compound	symmetry	method	volume-normalised absorption cross-section of a small spherical particle in water over 400–700 nm [μm²/μm³]	volume-normalised absorption cross-section of a small spherical particle in water over 700–1350 nm [μm²/μm³]
Cu4Zn	I4/m	r2SCAN meta-GGA	32	0.44